First-principles data

compound & symmetry & system & method & remark & result \\
\hline
rhombohedral Be$_4$B$_6$O$_{13}$ & R3m & - & HSE & - & calculated min. direct gap 8.59 eV; mass density 2.90 g/cm3; formation energy with respect to competing phases 53 meV/atom \\
monoclinic BiInS$_3$ & Pm & - & r2SCAN+rVV10 & - & bulk modulus K 34 GPa \\
orthorhombic Mn$_3$Fe$_3$Ga$_2$ & Pmmm & - & r²SCAN & - & bulk modulus K 121 GPa \\
triclinic CsBaSr$_2$Mg$_7$Al$_9$N$_{16}$ & P1 & - & HSE & - & calculated band gap 3.8 eV \\
trigonal K$_2$Na$_4$Ba$_3$O$_6$ & P-3m1 & - & r2SCAN+rVV10 & - & calculated band gap 2.9 eV \\
monoclinic Y$_3$Ni$_2$ & C2/m & - & r²SCAN & - & calculated band gap 0.0 eV \\
tetragonal WIr$_8$Pb & I4/mmm & - & r²SCAN & - & mass density 19.45 g/cm3; formation energy with respect to competing phases 73 meV/atom; cohesive energy of the solid 6.86 eV per atom; DOS at the Fermi level 0.64 per eV per atom \\
trigonal Nb$_2$CSe$_2$ & P-3c1 & - & r2SCAN+rVV10 & - & mass density 6.61 g/cm3; formation energy with respect to competing phases 16 meV/atom; cohesive energy of the solid 6.25 eV per atom; DOS at the Fermi level 0.20 per eV per atom \\
hexagonal Ti$_3$C$_2$Bi & P6$_3$/mmc & - & r2SCAN+rVV10 & - & formation energy per atom -0.8 eV per atom \\
hexagonal Ta$_3$WN$_4$ & P-6m2 & - & GGA-PBEsol & - & V/N 10 A^3/atom \\
(0001) rhombohedral Ti$_9$Ta$_{11}$Ge$_8$C$_{16}$ surface & R-3m & slab: large & r²SCAN & - & adsorption energy E$_{ads}$ of F at the r2SCAN level -0.62 eV \\
(102) tetragonal ScVCo$_2$Bi$_2$ surface & I-42d & spin-restricted & r²SCAN & - & IP 4.2 eV \\
rhombohedral thulium formate & R3m & - & HSE & 4f levels left out & calculated band gap 5.8 eV \\
NiFe8Te8 & Cmm2 & - & r²SCAN & - & bulk modulus K 25 GPa \\
Ti24Ta2O53 & C2 & - & r2SCAN+U & - & mass density 4.33 g/cm3; formation energy with respect to competing phases 34 meV/atom \\
(3-1-21) rhombohedral thallium hexafluoroantimonate surface & R-3 & - & r2SCAN+rVV10 & - & surface energy 0.3 J m-2 \\
orthorhombic Zr$_2$Fe$_2$GeSi & Pmn2$_1$ & - & r²SCAN & - & modulus of rigidity (G) 89 GPa; Young's modulus of elasticity 222 GPa \\
chalcopyrite BeGeAs$_2$ & - & - & HSE & - & V/N 20 A^3/atom \\
tetragonal TaW$_3$Si$_8$ & P4/mmm & - & r²SCAN & - & V/N 14 A^3/atom \\
orthorhombic MgB$_2$C & Cmcm & - & r²SCAN & - & mass density 2.54 g/cm3; cohesive energy of the solid 5.51 eV per atom; DOS at the Fermi level 0.054 per eV per atom \\
orthorhombic LaSmO$_2$I$_2$ & Pmma & - & r²SCAN & - & V/N 27 A^3/atom \\
(20-1) monoclinic Ca$_9$Ge$_2$S$_8$ surface & P2 & - & r²SCAN & - & IP 3.2 eV \\
monoclinic Li$_4$HgGe$_2$O$_7$ & Cc & - & r²SCAN & - & formation energy per atom -1.9 eV per atom \\
orthorhombic LaNb$_7$S$_{16}$ & Pmma & - & r2SCAN+rVV10 & - & formation energy per atom -1.2 eV per atom \\